Simulation summary

vdW-DF gives SnSSe (Cm) (remark: doubtful) a mean electron effective mass of 0.33 m_e.